Computed values

* Al2BP2As (space group I-4m2): r²SCAN hole mass (harmonic mean over directions) 0.302 m_e
* TaV5N10 (space group Cm): rMS-RPBEl (remark: doubtful) hole mass (harmonic mean over directions) 0.869 m_e
* Co4P4Te3Se (space group Pc): r²SCAN hole mass (harmonic mean over directions) 0.512 m_e, shear modulus (Hill average) 99.43 GPa, Young's modulus (Hill average) 234.8 GPa, energy of mixing from CoPSe and CoPTe in the Pbca structure 17.93 meV/atom, Poisson's ratio (Hill average) 0.181, longitudinal speed of sound in a polycrystal 6.067 km/s
* zinc-blende BeSe (space group F-43m): GGA-PBEsol hole mass (harmonic mean over directions) 0.351 m_e
* MgAg2TiS4 (space group I-4): r²SCAN hole mass (harmonic mean over directions) 1.122 m_e
* BaMnP2S8 (space group P-3): HSE hole mass (harmonic mean over directions) 1.010 m_e, largest spin moment on one atom 3.555 μB
* Ca2SnS2O2 (space group Pbam): DFT-LDA hole mass (harmonic mean over directions) 1.147 m_e
* YGaI4 (space group C2/m), two-dimensional (2D) nanosheet, 3 ML: DFT-LDA hole mass (harmonic mean over directions) 0.402 m_e
* Cd5HgS3TeSe2 (space group Cm): r²SCAN hole mass (harmonic mean over directions) 0.260 m_e, energy of mixing from Cd5HgS3Te3 and Cd5HgS3Se3 in the Cm structure 9.821 meV/atom
* RbKBi2O4 (space group C2): GGA-PBEsol hole mass (harmonic mean over directions) 1.300 m_e, shear modulus (Hill average) 15.65 GPa, Young's modulus (Hill average) 39.57 GPa, Poisson's ratio (Hill average) 0.264, longitudinal speed of sound in a polycrystal 2.780 km/s
* Fr2ScAgCl6 (space group Fm-3m): r²SCAN hole mass (harmonic mean over directions) 0.973 m_e
* Li2HfCl6 (space group R-3): r²SCAN+D3(BJ)-ATM hole mass (harmonic mean over directions) 1.580 m_e
* In3Al2P3Sb2 (space group Cm): r²SCAN (remark: doubtful) hole mass (harmonic mean over directions) 0.189 m_e
* ZrMnIrSi (space group F-43m): r²SCAN hole mass (harmonic mean over directions) 0.396 m_e
* Mg2Zn4Se4TeS (space group Cm): WC hole mass (harmonic mean over directions) 0.326 m_e
* ZnSnPSb (space group Cc): HSE hole mass (harmonic mean over directions) 0.128 m_e
* Al5GaS6 (space group Cm): r²SCAN hole mass (harmonic mean over directions) 1.158 m_e
* PbBi2S4 (space group R-3m): BEEF-vdW hole mass (harmonic mean over directions) 0.815 m_e
* TlHgInCl6 (space group P312): GGA-PBEsol hole mass (harmonic mean over directions) 0.862 m_e, shear modulus (Hill average) 5.83 GPa, Young's modulus (Hill average) 15.90 GPa, elastic constant C11 37.73 GPa, elastic constant C12 24.20 GPa, elastic constant C13 14.53 GPa
* Cs3Al2GaBi3H3 (space group R3): r²SCAN (remark: doubtful) hole mass (harmonic mean over directions) 0.095 m_e
* ZrSn3O8 (space group Immm): GGA-PBEsol hole mass (harmonic mean over directions) 1.590 m_e, energy of mixing from SnO2 and ZrO2 in the P42/mnm structure 21.20 meV/atom
* ScNbO4 (space group C2/m): GGA-PBEsol (remark: doubtful) hole mass (harmonic mean over directions) 5.755 m_e
* K2AuI2Br3 (space group P1): vdW-DF-cx hole mass (harmonic mean over directions) 0.299 m_e
* Tl2ReBr6 (space group C2/m): HSEsol (remark: not the ground state) hole mass (harmonic mean over directions) 1.290 m_e, largest spin moment on one atom 2.198 μB